Relaxed structures from a DFT study of Ca on B's site at the coherent twin boundary on (111) in BP (F-43m); a rotation twin

They can include metastable forms, forms that only their symmetry keeps from distorting, and reference structures, such as a clean host or a free molecule. Many lattices were held, and may come from another functional. Learned potentials proposed many of the starting structures, and made any amorphous part.

A periodic cell with the fault and a point defect at one site (167 B, 1 Ca and 168 P atoms, charge -1), relaxed in r2SCAN:
336
Lattice="9.6139 -5.5506 0 0 11.1011 0 0 0 36.678" pbc="T T T"
P 4.804 -2.772 1.924
P 8.01 -2.773 1.93
P -0.001 0.003 1.931
P 3.205 0.003 1.931
P 6.41 0.004 1.928
P 1.602 2.777 1.931
P 4.808 2.778 1.93
P 8.014 2.778 1.924
P -0.001 5.549 1.926
P 3.205 5.549 1.926
P 6.408 5.554 1.928
P 1.602 8.326 1.927
B 6.404 -3.695 2.577
B 1.602 -0.923 2.58
B 4.808 -0.923 2.579
B 8.009 -0.923 2.581
B 0 1.853 2.584
B 3.204 1.853 2.584
B 6.414 1.856 2.577
B 1.602 4.627 2.582
B 4.809 4.627 2.581
B 8.01 4.628 2.579
B 0 7.398 2.574
B 3.204 7.398 2.574
P 6.399 -3.693 4.536
P 9.613 -3.697 4.548
P 4.81 -0.923 4.54
P 8.008 -0.923 4.543
P 3.205 1.853 4.548
P 6.419 1.857 4.536
P 1.602 4.626 4.545
P 4.81 4.627 4.543
P 8.008 4.628 4.54
P 0 7.393 4.531
P 3.205 7.393 4.531
P 1.602 10.173 4.541
B 7.997 -4.614 5.177
B 6.407 -1.846 5.205
B 9.609 -1.843 5.197
B 1.602 0.92 5.206
B 4.821 0.937 5.177
B 8.015 0.925 5.194
B 3.21 3.707 5.197
B 6.411 3.704 5.206
B 9.612 3.687 5.173
B 1.602 6.476 5.195
B 4.804 6.475 5.194
B 3.206 9.238 5.172
P 7.983 -4.608 7.127
P 4.834 0.942 7.127
P 9.604 3.683 7.121
P 3.213 9.233 7.121
P 6.407 -1.843 7.177
P 1.602 0.948 7.178
P 8.017 0.924 7.158
P 0 3.716 7.156
P 3.204 3.716 7.156
P 6.411 3.707 7.177
P 1.602 6.477 7.161
P 4.801 6.475 7.158
B 3.253 -0.015 7.749
B 9.565 5.536 7.75
B 8.016 -2.767 7.818
B 6.423 0.01 7.832
B 1.602 2.827 7.808
B 4.802 2.783 7.818
B 8.011 2.764 7.826
B 0.001 5.56 7.824
B 3.203 5.56 7.824
B 6.395 5.561 7.833
B 1.602 8.333 7.798
B 4.807 8.315 7.826
P 3.926 -0.366 9.503
P 8.892 5.185 9.504
P 8.019 -2.763 9.807
P 6.476 0.01 9.833
P 7.991 2.709 9.823
P 4.798 2.788 9.807
P 1.602 2.884 9.771
P 0.003 5.566 9.817
P 3.202 5.566 9.817
P 6.342 5.56 9.833
P 1.602 8.323 9.786
P 4.827 8.26 9.823
Ca 1.602 0.282 10.142
B 6.417 -1.856 10.472
B 8.044 0.896 10.487
B 4.902 0.962 10.488
B 9.568 3.63 10.466
B 0.001 3.731 10.463
B 3.202 3.731 10.463
B 6.401 3.695 10.472
B 4.775 6.447 10.487
B 1.603 6.476 10.468
B 7.915 6.513 10.488
B 3.249 9.181 10.466
P 8.013 -4.613 12.44
P 3.206 -1.836 12.436
P 6.417 -1.848 12.434
P 4.806 0.937 12.44
P 8.018 0.927 12.441
P 0.001 3.707 12.433
P 3.204 3.707 12.433
P 6.402 3.703 12.434
P 1.602 6.487 12.433
P 4.8 6.477 12.441
P -0.001 9.265 12.436
P 1.602 0.963 12.625
B 6.406 -3.696 13.095
B 9.593 -3.676 13.141
B 1.602 -0.918 13.137
B 4.813 -0.917 13.084
B 8.017 -0.92 13.098
B 3.225 1.875 13.14
B 6.412 1.854 13.095
B 1.603 4.633 13.087
B 4.802 4.63 13.097
B 8.006 4.634 13.084
B 0.002 7.411 13.094
B 3.203 7.411 13.094
P 6.408 -3.692 15.06
P 9.592 -3.679 15.082
P 4.808 -0.917 15.051
P 8.011 -0.92 15.061
P 3.228 1.872 15.082
P 6.412 1.858 15.06
P 1.603 4.634 15.053
P 4.808 4.63 15.061
P 8.012 4.633 15.051
P 0.004 7.409 15.06
P 3.202 7.409 15.06
P 1.603 10.161 15.078
B 9.612 -5.543 15.713
B 4.805 -2.767 15.71
B 8 -2.762 15.738
B 3.207 0.007 15.713
B 6.41 0.007 15.711
B 1.603 2.785 15.715
B 4.82 2.788 15.738
B 8.014 2.783 15.711
B 0.001 5.557 15.711
B 3.205 5.557 15.711
B 6.409 5.558 15.711
B 1.603 8.323 15.736
P 9.613 -5.545 17.673
P 4.806 -2.767 17.673
P 8.003 -2.764 17.687
P 3.206 0.006 17.673
P 6.409 0.007 17.674
P 1.603 2.784 17.674
P 4.816 2.786 17.687
P 8.013 2.783 17.673
P 0.001 5.557 17.673
P 3.205 5.557 17.673
P 6.411 5.557 17.673
P 1.603 8.325 17.687
B 8.011 -4.618 18.331
B 3.205 -1.844 18.332
B 6.404 -1.841 18.337
B 9.613 -1.843 18.331
B 1.603 0.932 18.326
B 4.808 0.932 18.332
B 8.012 0.932 18.327
B 3.206 3.708 18.331
B 6.415 3.71 18.337
B 1.603 6.477 18.337
B 4.807 6.483 18.327
B 0.001 9.257 18.332
P 8.011 -4.62 20.291
P 3.205 -1.844 20.291
P 6.406 -1.842 20.293
P 1.603 0.931 20.287
P 4.808 0.931 20.291
P 8.012 0.931 20.288
P 0 3.707 20.29
P 3.205 3.707 20.29
P 6.413 3.708 20.293
P 1.603 6.478 20.293
P 4.807 6.482 20.288
P 0 9.257 20.291
B 6.409 -3.694 20.944
B 1.602 -0.919 20.943
B 4.806 -0.918 20.948
B 8.011 -0.919 20.944
B 0 1.856 20.943
B 3.205 1.856 20.943
B 6.41 1.857 20.944
B 1.602 4.63 20.948
B 4.808 4.632 20.944
B 8.013 4.632 20.948
B 0 7.406 20.944
B 3.205 7.406 20.944
P 6.409 -3.695 22.903
P 1.602 -0.919 22.903
P 4.806 -0.919 22.906
P 8.011 -0.919 22.903
P 0 1.856 22.903
P 3.205 1.856 22.903
P 6.41 1.856 22.903
P 1.602 4.63 22.905
P 4.807 4.632 22.903
P 8.012 4.632 22.906
P 0 7.406 22.903
P 3.205 7.406 22.903
B 4.806 -2.77 23.558
B 8.011 -2.77 23.557
B 0 0.006 23.558
B 3.204 0.006 23.558
B 6.409 0.006 23.558
B 1.602 2.78 23.558
B 4.807 2.781 23.557
B 8.012 2.781 23.558
B 0 5.556 23.558
B 3.205 5.556 23.558
B 6.409 5.557 23.558
B 1.602 8.331 23.557
P 4.806 -2.77 25.516
P 8.011 -2.77 25.515
P 0 0.005 25.516
P 3.204 0.005 25.516
P 6.409 0.005 25.516
P 1.602 2.78 25.516
P 4.807 2.781 25.515
P 8.011 2.78 25.516
P -0.001 5.555 25.516
P 3.204 5.556 25.516
P 6.409 5.556 25.516
P 1.602 8.331 25.515
B 8.011 -4.62 26.171
B 3.204 -1.845 26.171
B 6.409 -1.845 26.171
B 1.602 0.93 26.171
B 4.806 0.93 26.17
B 8.011 0.93 26.171
B -0.001 3.705 26.171
B 3.204 3.705 26.17
B 6.409 3.705 26.17
B 1.602 6.48 26.17
B 4.806 6.481 26.171
B 0 9.256 26.17
P 8.011 -4.621 28.153
P 3.204 -1.846 28.153
P 6.408 -1.846 28.153
P 1.601 0.929 28.154
P 4.806 0.93 28.153
P 8.011 0.93 28.154
P -0.001 3.705 28.154
P 3.204 3.705 28.153
P 6.408 3.705 28.153
P 1.601 6.48 28.153
P 4.806 6.48 28.154
P -0.001 9.255 28.153
B 4.806 -2.771 28.812
B 8.011 -2.771 28.812
B -0.001 0.004 28.812
B 3.204 0.004 28.812
B 6.408 0.004 28.812
B 1.602 2.78 28.812
B 4.806 2.78 28.812
B 8.011 2.78 28.812
B -0.001 5.555 28.812
B 3.204 5.555 28.812
B 6.409 5.555 28.812
B 1.602 8.33 28.812
P 4.806 -2.772 30.769
P 8.011 -2.772 30.769
P -0.001 0.004 30.769
P 3.204 0.004 30.769
P 6.408 0.004 30.769
P 1.601 2.779 30.769
P 4.806 2.779 30.769
P 8.011 2.779 30.769
P -0.001 5.554 30.769
P 3.204 5.554 30.769
P 6.408 5.554 30.769
P 1.601 8.329 30.769
B 6.409 -3.697 31.421
B 1.602 -0.921 31.421
B 4.806 -0.921 31.421
B 8.011 -0.922 31.421
B -0.001 1.854 31.421
B 3.204 1.854 31.421
B 6.408 1.854 31.421
B 1.601 4.629 31.421
B 4.806 4.629 31.421
B 8.011 4.629 31.421
B -0.001 7.404 31.421
B 3.204 7.404 31.421
P 6.409 -3.697 33.381
P 1.602 -0.922 33.381
P 4.806 -0.922 33.381
P 8.011 -0.922 33.381
P 0 1.853 33.381
P 3.204 1.853 33.381
P 6.408 1.853 33.381
P 1.602 4.628 33.381
P 4.806 4.628 33.381
P 8.011 4.629 33.381
P 0 7.404 33.381
P 3.204 7.404 33.381
B 8.011 -4.622 34.034
B 3.204 -1.847 34.033
B 6.409 -1.847 34.033
B 1.602 0.928 34.034
B 4.806 0.928 34.034
B 8.011 0.928 34.033
B 0 3.703 34.033
B 3.204 3.703 34.033
B 6.408 3.703 34.033
B 1.602 6.479 34.033
B 4.806 6.479 34.033
B 0 9.255 34.033
P 8.011 -4.623 35.994
P 3.204 -1.847 35.993
P 6.409 -1.847 35.994
P 1.602 0.928 35.995
P 4.807 0.928 35.994
P 8.012 0.928 35.993
P 0 3.702 35.993
P 3.204 3.702 35.993
P 6.409 3.703 35.993
P 1.602 6.477 35.994
P 4.806 6.478 35.993
P 0 9.254 35.993
B 4.806 -2.772 36.643
B 8.011 -2.773 36.647
B 0 0.003 36.647
B 3.205 0.003 36.647
B 6.409 0.003 36.645
B 1.602 2.778 36.647
B 4.807 2.778 36.647
B 8.012 2.778 36.643
B 0 5.551 36.645
B 3.205 5.551 36.645
B 6.409 5.554 36.645
B 1.602 8.328 36.645

A periodic cell with the fault and a point defect at one site (167 B, 1 Ca and 168 P atoms, charge -1), relaxed in r2SCAN:
336
Lattice="9.6139 -5.5506 0 0 11.1011 0 0 0 36.678" pbc="T T T"
P 8.01 -2.776 1.931
P 3.203 -0.002 1.931
P 6.406 0.001 1.925
P 9.611 -0.001 1.928
P 1.6 2.774 1.931
P 4.807 2.775 1.927
P 8.013 2.776 1.927
P 3.204 5.548 1.925
P 9.613 5.55 1.931
P 6.41 5.552 1.927
P 1.601 8.324 1.931
P 4.805 8.323 1.928
B 6.407 -3.699 2.582
B 9.613 -3.702 2.585
B 4.807 -0.927 2.58
B 8.005 -0.923 2.578
B 3.203 1.849 2.581
B 6.412 1.852 2.575
B 1.6 4.626 2.58
B 4.81 4.627 2.574
B 8.011 4.625 2.583
B 0 7.398 2.582
B 3.203 7.394 2.578
B 1.6 10.176 2.585
P 6.408 -3.698 4.544
P 9.612 -3.701 4.549
P 4.808 -0.929 4.541
P 8.001 -0.92 4.537
P 3.209 1.852 4.542
P 6.417 1.854 4.532
P 1.6 4.628 4.541
P 4.814 4.63 4.532
P 8.011 4.625 4.545
P 0.001 7.398 4.544
P 3.204 7.389 4.537
P 1.601 10.174 4.549
B 6.407 -1.85 5.207
B 9.598 -1.843 5.178
B 1.608 0.928 5.207
B 4.82 0.931 5.174
B 8.012 0.928 5.195
B 3.216 3.708 5.173
B 6.41 3.701 5.196
B 9.611 3.693 5.197
B 1.601 6.473 5.206
B 4.81 6.474 5.195
B 8.004 6.477 5.197
B 3.203 9.234 5.178
P 9.586 -1.834 7.128
P 4.828 0.926 7.123
P 3.216 3.718 7.122
P 3.205 9.219 7.128
P 6.404 -1.851 7.178
P 1.583 0.914 7.179
P 8.01 0.932 7.159
P 6.409 3.7 7.163
P 9.601 3.694 7.157
P 1.599 6.471 7.178
P 4.812 6.472 7.159
P 8 6.468 7.157
B 8.009 -2.783 7.819
B 3.243 -0.033 7.751
B 6.42 0.006 7.827
B 9.599 0.008 7.833
B 1.592 2.825 7.75
B 4.802 2.773 7.8
B 8.004 2.772 7.825
B 6.403 5.546 7.825
B 9.571 5.526 7.809
B 3.215 5.557 7.827
B 1.594 8.327 7.819
B 4.806 8.309 7.833
P 3.881 -0.439 9.507
P 1.561 3.584 9.505
P 8.006 -2.788 9.808
P 6.478 0.016 9.824
P 9.574 0.055 9.833
P 4.812 2.778 9.787
P 7.999 2.771 9.818
P 6.399 5.541 9.818
P 9.524 5.498 9.773
P 3.253 5.602 9.823
P 1.589 8.328 9.808
P 4.834 8.264 9.833
Ca 2.162 1.251 10.151
B 6.419 -1.853 10.473
B 9.535 -1.785 10.489
B 4.893 0.922 10.467
B 8.023 0.968 10.487
B 6.411 3.701 10.469
B 9.588 3.689 10.464
B 3.245 3.776 10.467
B 1.605 6.486 10.472
B 4.85 6.464 10.487
B 7.988 6.459 10.464
B 3.222 9.15 10.489
P 6.413 -1.857 12.435
P 9.606 -1.857 12.442
P 4.797 0.918 12.437
P 8.009 0.93 12.442
P 3.194 3.695 12.436
P 6.402 3.695 12.434
P 9.61 3.698 12.434
P 1.598 6.482 12.434
P 4.81 6.47 12.442
P 8.008 6.473 12.434
P 3.195 9.247 12.442
P 1.57 0.906 12.631
B 9.583 -3.694 13.143
B 4.804 -0.933 13.085
B 8.008 -0.924 13.096
B 3.2 1.847 13.138
B 6.401 1.847 13.095
B 9.608 1.852 13.098
B 1.594 4.627 13.085
B 4.801 4.619 13.095
B 8.007 4.622 13.088
B 3.204 7.397 13.096
B 6.409 7.394 13.098
B 1.593 10.146 13.143
P 9.585 -3.691 15.084
P 4.802 -0.929 15.052
P 8.005 -0.927 15.061
P 6.402 1.849 15.061
P 9.612 1.847 15.062
P 3.219 1.858 15.079
P 1.597 4.622 15.052
P 4.803 4.619 15.06
P 8.006 4.622 15.054
P 3.2 7.395 15.061
P 6.406 7.399 15.062
P 1.597 10.146 15.084
B 7.995 -2.771 15.739
B 3.201 -0.005 15.714
B 6.403 -0.002 15.712
B 9.609 -0.003 15.712
B 1.596 2.774 15.714
B 4.811 2.777 15.737
B 8.007 2.772 15.712
B 3.2 5.545 15.711
B 6.405 5.547 15.712
B 9.606 5.546 15.716
B 1.599 8.309 15.739
B 4.802 8.322 15.712
P 7.999 -2.773 17.688
P 3.201 -0.004 17.675
P 6.403 -0.003 17.675
P 9.61 -0.004 17.674
P 1.598 2.773 17.674
P 4.809 2.776 17.687
P 8.007 2.772 17.674
P 3.199 5.545 17.674
P 6.405 5.547 17.674
P 9.607 5.546 17.675
P 1.598 8.313 17.688
P 4.802 8.323 17.674
B 6.4 -1.851 18.338
B 9.608 -1.853 18.332
B 1.597 0.921 18.327
B 4.803 0.922 18.333
B 8.007 0.921 18.328
B 3.201 3.697 18.333
B 6.409 3.699 18.337
B 9.609 3.695 18.332
B 1.598 6.466 18.338
B 4.802 6.472 18.328
B 8.005 6.473 18.332
B 3.2 9.246 18.333
P 6.401 -1.851 20.294
P 9.609 -1.853 20.292
P 1.598 0.922 20.288
P 4.802 0.922 20.292
P 8.007 0.922 20.289
P 3.2 3.698 20.292
P 6.407 3.699 20.294
P 9.609 3.697 20.291
P 1.598 6.469 20.294
P 4.802 6.473 20.289
P 8.006 6.473 20.291
P 3.2 9.248 20.292
B 9.609 -3.703 20.944
B 4.801 -0.927 20.949
B 8.006 -0.928 20.945
B 3.2 1.847 20.945
B 6.405 1.848 20.945
B 9.609 1.846 20.945
B 1.598 4.621 20.949
B 4.803 4.623 20.945
B 8.008 4.623 20.948
B 3.2 7.397 20.945
B 6.404 7.398 20.945
B 1.597 10.173 20.944
P 9.61 -3.702 22.904
P 4.802 -0.926 22.906
P 8.007 -0.927 22.904
P 3.2 1.848 22.904
P 6.405 1.848 22.904
P 9.609 1.848 22.904
P 1.598 4.623 22.906
P 4.803 4.624 22.904
P 8.008 4.624 22.906
P 3.201 7.399 22.904
P 6.405 7.399 22.904
P 1.598 10.174 22.904
B 8.007 -2.777 23.558
B 3.2 -0.002 23.559
B 6.405 -0.002 23.559
B 9.609 -0.002 23.559
B 1.598 2.773 23.559
B 4.803 2.774 23.558
B 8.007 2.773 23.559
B 3.2 5.549 23.559
B 6.405 5.549 23.559
B 9.61 5.549 23.559
B 1.598 8.324 23.558
B 4.802 8.324 23.559
P 8.008 -2.776 25.516
P 3.2 -0.001 25.517
P 6.405 -0.001 25.517
P 9.61 -0.001 25.517
P 1.598 2.774 25.517
P 4.803 2.774 25.516
P 8.008 2.775 25.517
P 3.201 5.55 25.517
P 6.405 5.55 25.516
P 9.61 5.55 25.517
P 1.598 8.325 25.516
P 4.803 8.325 25.517
B 6.405 -1.851 26.171
B 9.61 -1.851 26.171
B 1.598 0.924 26.172
B 4.803 0.924 26.171
B 8.007 0.924 26.172
B 3.201 3.7 26.171
B 6.405 3.7 26.171
B 9.61 3.7 26.171
B 1.598 6.475 26.171
B 4.803 6.475 26.172
B 8.008 6.475 26.171
B 3.2 9.25 26.171
P 6.405 -1.85 28.154
P 9.61 -1.85 28.154
P 1.598 0.925 28.155
P 4.803 0.925 28.154
P 8.007 0.925 28.154
P 3.201 3.7 28.154
P 6.405 3.7 28.154
P 9.61 3.7 28.154
P 1.598 6.476 28.154
P 4.803 6.475 28.154
P 8.008 6.475 28.154
P 3.201 9.251 28.154
B 8.008 -2.775 28.813
B 3.201 0 28.813
B 6.405 0 28.813
B 9.61 0 28.813
B 1.598 2.775 28.813
B 4.803 2.775 28.813
B 8.008 2.775 28.813
B 3.201 5.551 28.813
B 6.405 5.55 28.813
B 9.61 5.551 28.813
B 1.598 8.326 28.813
B 4.803 8.326 28.813
P 8.008 -2.775 30.769
P 3.201 0 30.769
P 6.406 0 30.77
P 9.61 0 30.77
P 1.599 2.775 30.769
P 4.803 2.775 30.769
P 8.008 2.775 30.77
P 3.201 5.551 30.77
P 6.405 5.551 30.77
P 9.61 5.551 30.77
P 1.599 8.326 30.769
P 4.803 8.326 30.769
B 9.61 -3.7 31.422
B 4.803 -0.925 31.422
B 8.008 -0.925 31.422
B 3.201 1.85 31.422
B 6.406 1.85 31.422
B 9.61 1.851 31.422
B 1.599 4.626 31.422
B 4.803 4.626 31.422
B 8.008 4.626 31.422
B 3.201 7.401 31.422
B 6.406 7.401 31.422
B 1.599 10.176 31.422
P 9.611 -3.7 33.382
P 4.804 -0.926 33.382
P 8.008 -0.925 33.382
P 3.201 1.85 33.381
P 6.406 1.85 33.382
P 9.611 1.85 33.382
P 1.599 4.625 33.382
P 4.804 4.625 33.382
P 8.009 4.625 33.382
P 3.201 7.401 33.382
P 6.406 7.4 33.382
P 1.599 10.176 33.382
B 6.406 -1.851 34.034
B 9.611 -1.85 34.035
B 1.599 0.925 34.035
B 4.803 0.925 34.034
B 8.009 0.925 34.034
B 3.201 3.7 34.034
B 6.407 3.7 34.034
B 9.611 3.701 34.034
B 1.599 6.476 34.034
B 4.804 6.475 34.034
B 8.009 6.476 34.034
B 3.202 9.251 34.035
P 8.01 -4.626 35.994
P 6.407 -1.851 35.995
P 9.611 -1.851 35.995
P 1.6 0.924 35.995
P 4.804 0.924 35.993
P 8.009 0.925 35.994
P 3.202 3.699 35.993
P 6.408 3.7 35.994
P 9.612 3.7 35.994
P 1.6 6.475 35.994
P 4.805 6.475 35.994
P 3.202 9.25 35.995
B 8.01 -2.776 36.648
B 3.202 -0.001 36.648
B 6.406 0 36.644
B 9.611 -0.001 36.646
B 1.6 2.775 36.648
B 4.805 2.775 36.645
B 8.011 2.775 36.645
B 3.202 5.549 36.644
B 6.409 5.551 36.645
B 9.612 5.55 36.648
B 1.6 8.325 36.647
B 4.804 8.325 36.646

A periodic cell with the fault and a point defect at one site (167 B, 1 Ca and 168 P atoms, charge -1), relaxed in r2SCAN:
336
Lattice="9.6139 -5.5506 0 0 11.1011 0 0 0 36.678" pbc="T T T"
P 8.008 -2.776 1.926
P 3.202 -0.001 1.93
P 6.405 0.001 1.926
P 9.611 -0.004 1.923
P 1.6 2.774 1.93
P 4.804 2.774 1.931
P 8.009 2.773 1.926
P 3.203 5.549 1.927
P 9.612 5.549 1.93
P 6.407 5.551 1.924
P 1.599 8.324 1.928
P 4.801 8.327 1.925
B 9.611 -3.701 2.58
B 4.804 -0.926 2.581
B 8.005 -0.925 2.574
B 3.201 1.848 2.586
B 9.611 1.842 2.574
B 6.407 1.851 2.581
B 1.6 4.625 2.579
B 4.808 4.626 2.578
B 8.007 4.623 2.578
B 3.2 7.398 2.578
B 6.401 7.403 2.572
B 1.601 10.175 2.583
P 9.606 -3.698 4.542
P 4.802 -0.925 4.544
P 8.002 -0.924 4.532
P 9.609 1.837 4.532
P 6.406 1.851 4.542
P 1.6 4.626 4.54
P 4.81 4.629 4.537
P 8.004 4.621 4.538
P 3.198 7.398 4.539
P 6.395 7.405 4.529
P 1.599 10.173 4.547
P 3.2 1.849 4.551
B 6.404 -1.85 5.194
B 9.601 -1.843 5.18
B 1.59 0.925 5.209
B 4.809 0.926 5.197
B 8.005 0.92 5.192
B 3.213 3.707 5.183
B 6.406 3.699 5.205
B 9.61 3.68 5.17
B 1.598 6.472 5.201
B 4.799 6.478 5.191
B 7.991 6.482 5.167
B 3.202 9.243 5.194
P 9.607 -1.832 7.132
P 3.219 3.718 7.135
P 9.61 3.664 7.117
P 7.982 6.483 7.113
P 3.214 -1.856 7.154
P 6.405 -1.85 7.161
P 1.611 0.918 7.183
P 4.812 0.919 7.156
P 8.003 0.915 7.156
P 6.407 3.698 7.176
P 1.6 6.472 7.171
P 4.797 6.481 7.155
B 9.566 5.517 7.736
B 8.016 -2.774 7.798
B 3.24 -0.024 7.808
B 6.409 -0.005 7.823
B 9.602 0.006 7.824
B 1.608 2.832 7.767
B 4.801 2.77 7.82
B 8.006 2.752 7.828
B 3.209 5.559 7.829
B 6.387 5.556 7.822
B 1.607 8.326 7.812
B 4.81 8.321 7.822
P 8.802 5.051 9.433
P 1.666 3.311 9.622
P 4.822 -2.782 9.816
P 8.012 -2.777 9.785
P 3.305 -0.059 9.769
P 6.419 -0.007 9.817
P 9.571 0.037 9.82
P 7.98 2.706 9.828
P 4.806 2.766 9.809
P 3.235 5.611 9.827
P 6.318 5.56 9.818
P 1.611 8.329 9.801
Ca 0.965 1.017 10.227
B 6.411 -1.849 10.466
B 9.596 -1.787 10.46
B 4.827 0.912 10.466
B 7.978 0.902 10.485
B 9.59 3.616 10.476
B 6.392 3.689 10.472
B 3.287 3.791 10.484
B 1.593 6.482 10.467
B 4.784 6.519 10.485
B 7.905 6.468 10.456
B 3.233 9.233 10.46
P 3.211 -1.852 12.433
P 6.421 -1.852 12.431
P 4.816 0.924 12.434
P 8.014 0.919 12.44
P 0.014 3.696 12.434
P 3.221 3.704 12.441
P 6.407 3.693 12.434
P 1.608 6.482 12.431
P 4.81 6.483 12.441
P 8.022 6.465 12.429
P 0.01 9.255 12.435
P 1.654 0.916 12.674
B 6.42 -3.7 13.09
B 4.815 -0.927 13.087
B 8.023 -0.931 13.095
B 6.415 1.844 13.097
B 0.007 1.85 13.137
B 3.252 1.869 13.148
B 1.614 4.628 13.085
B 4.815 4.631 13.098
B 8.015 4.618 13.084
B 0.005 7.401 13.091
B 3.211 7.404 13.098
B 1.616 10.146 13.149
P 6.42 -3.7 15.058
P 9.601 -3.691 15.078
P 4.816 -0.928 15.053
P 8.019 -0.93 15.06
P 6.417 1.85 15.061
P 3.242 1.866 15.087
P 1.611 4.625 15.052
P 4.818 4.626 15.062
P 8.019 4.623 15.051
P 0.008 7.398 15.058
P 3.209 7.399 15.062
P 1.612 10.144 15.087
B 4.814 -2.777 15.71
B 8.01 -2.772 15.737
B 0.007 -0.005 15.713
B 3.216 -0.002 15.715
B 6.417 -0.002 15.711
B 1.612 2.776 15.712
B 4.83 2.783 15.742
B 8.02 2.773 15.71
B 0.008 5.548 15.71
B 3.213 5.549 15.712
B 6.419 5.551 15.711
B 1.609 8.308 15.742
P 4.815 -2.777 17.673
P 8.012 -2.773 17.687
P 0.006 -0.003 17.674
P 3.215 -0.002 17.674
P 6.416 -0.002 17.673
P 1.61 2.775 17.673
P 4.825 2.78 17.69
P 8.02 2.775 17.673
P 0.008 5.548 17.673
P 3.212 5.548 17.674
P 6.419 5.55 17.674
P 1.609 8.313 17.689
B 8.019 -4.627 18.332
B 3.212 -1.854 18.331
B 6.412 -1.85 18.337
B 1.61 0.923 18.326
B 4.816 0.924 18.332
B 8.019 0.923 18.327
B 0.007 3.699 18.331
B 3.214 3.699 18.332
B 6.423 3.702 18.338
B 1.61 6.468 18.338
B 4.815 6.474 18.327
B 0.008 9.248 18.332
P 8.018 -4.627 20.291
P 3.212 -1.852 20.29
P 6.413 -1.85 20.293
P 1.609 0.923 20.287
P 4.815 0.923 20.291
P 8.019 0.923 20.288
P 0.007 3.699 20.29
P 3.211 3.699 20.291
P 6.42 3.701 20.294
P 1.609 6.47 20.294
P 4.814 6.474 20.288
P 0.006 9.249 20.291
B 6.415 -3.702 20.944
B 1.609 -0.927 20.943
B 4.812 -0.926 20.947
B 8.018 -0.926 20.944
B 0.007 1.849 20.943
B 3.211 1.848 20.943
B 6.417 1.849 20.944
B 1.609 4.622 20.948
B 4.814 4.624 20.944
B 8.02 4.625 20.949
B 0.007 7.398 20.944
B 3.211 7.398 20.944
P 6.415 -3.702 22.903
P 1.608 -0.926 22.903
P 4.812 -0.926 22.905
P 8.017 -0.926 22.903
P 0.006 1.849 22.903
P 3.21 1.849 22.903
P 6.416 1.849 22.903
P 1.608 4.623 22.905
P 4.813 4.625 22.903
P 8.018 4.625 22.906
P 0.005 7.399 22.903
P 3.211 7.399 22.903
B 4.812 -2.777 23.558
B 8.017 -2.776 23.557
B 0.006 -0.001 23.558
B 3.21 -0.001 23.558
B 6.415 -0.001 23.558
B 1.608 2.773 23.558
B 4.812 2.774 23.557
B 8.017 2.774 23.558
B 0.005 5.549 23.558
B 3.21 5.549 23.558
B 6.415 5.55 23.558
B 1.608 8.325 23.556
P 4.811 -2.776 25.515
P 8.016 -2.776 25.515
P 0.005 0 25.516
P 3.209 -0.001 25.516
P 6.414 -0.001 25.515
P 1.607 2.774 25.516
P 4.811 2.775 25.515
P 8.016 2.774 25.516
P 0.004 5.55 25.516
P 3.209 5.55 25.516
P 6.413 5.55 25.516
P 1.607 8.325 25.515
B 8.016 -4.626 26.17
B 3.209 -1.851 26.17
B 6.413 -1.851 26.17
B 1.606 0.924 26.171
B 4.811 0.925 26.17
B 8.016 0.924 26.171
B 0.004 3.7 26.17
B 3.209 3.7 26.17
B 6.413 3.7 26.17
B 1.606 6.475 26.17
B 4.811 6.475 26.171
B 0.004 9.25 26.17
P 8.014 -4.626 28.153
P 3.207 -1.851 28.153
P 6.412 -1.851 28.153
P 1.605 0.925 28.153
P 4.81 0.925 28.153
P 8.014 0.925 28.153
P 0.003 3.7 28.153
P 3.207 3.7 28.153
P 6.412 3.7 28.153
P 1.605 6.475 28.153
P 4.81 6.475 28.153
P 0.003 9.251 28.153
B 4.809 -2.776 28.811
B 8.014 -2.775 28.811
B 0.002 0 28.811
B 3.207 0 28.811
B 6.412 0 28.811
B 1.605 2.775 28.811
B 4.809 2.775 28.811
B 8.014 2.775 28.811
B 0.003 5.55 28.811
B 3.207 5.55 28.811
B 6.412 5.55 28.811
B 1.605 8.326 28.811
P 4.808 -2.775 30.768
P 8.013 -2.776 30.768
P 0.001 0 30.768
P 3.206 0 30.768
P 6.41 0 30.768
P 1.604 2.775 30.768
P 4.808 2.775 30.768
P 8.013 2.775 30.768
P 0.001 5.55 30.768
P 3.206 5.55 30.768
P 6.41 5.55 30.768
P 1.603 8.326 30.768
B 6.41 -3.7 31.421
B 1.603 -0.925 31.42
B 4.808 -0.925 31.421
B 8.013 -0.925 31.421
B 0.001 1.85 31.42
B 3.206 1.85 31.421
B 6.41 1.85 31.421
B 1.604 4.625 31.421
B 4.808 4.625 31.421
B 8.013 4.625 31.421
B 0.001 7.401 31.421
B 3.206 7.401 31.421
P 6.409 -3.701 33.38
P 1.602 -0.925 33.38
P 4.806 -0.925 33.38
P 8.011 -0.926 33.38
P 0 1.849 33.38
P 3.204 1.85 33.38
P 6.409 1.85 33.38
P 1.602 4.625 33.38
P 4.807 4.625 33.38
P 8.011 4.625 33.38
P 0 7.4 33.38
P 3.204 7.401 33.38
B 8.012 -4.626 34.032
B 3.204 -1.85 34.032
B 6.409 -1.85 34.033
B 1.602 0.925 34.033
B 4.806 0.925 34.033
B 8.011 0.924 34.032
B 0 3.699 34.032
B 3.204 3.7 34.033
B 6.409 3.7 34.033
B 1.602 6.475 34.033
B 4.806 6.475 34.032
B 0 9.251 34.033
P 6.407 -1.85 35.993
P 9.613 -1.852 35.992
P 1.601 0.924 35.994
P 4.805 0.925 35.993
P 8.01 0.924 35.992
P 3.204 3.699 35.993
P 6.408 3.699 35.993
P 9.613 3.7 35.993
P 1.601 6.475 35.993
P 4.805 6.476 35.992
P 8.011 6.475 35.992
P 3.202 9.251 35.992
B 8.01 -2.776 36.644
B 3.203 0 36.647
B 6.407 0 36.644
B 9.613 -0.003 36.642
B 1.601 2.774 36.646
B 4.805 2.774 36.647
B 8.01 2.774 36.644
B 3.204 5.55 36.644
B 9.613 5.55 36.647
B 6.408 5.55 36.643
B 1.601 8.325 36.645
B 4.803 8.326 36.643
